Simulation summary

Q: What does HSE give for H_i in a-In-Ga-Zn-O (In:Ga:Zn = 4:1:1) (remark: a learned potential made the glass; not checked against measurements)?
A: The SD over sites of the lowest one-hop proton transfer barrier to another O, charge state +1 is 0.20 eV.